First-principles data

RbKSnSe3 (P-1) by r2SCAN+SOC => r2SCAN gap with the coupling 2.11 eV
BiC2Hf4Zn (P-6m2) by r²SCAN => field gradient Vzz (Zn) -12.3 ×10²¹ V/m², field gradient's asymmetry (Zn) 0.00, quadrupole coupling size (Zn) 36.3 MHz, highest NQR line (Zn) 10.9 MHz, field gradient Vzz (C) 0.16 ×10²¹ V/m², field gradient's asymmetry (C) 0.00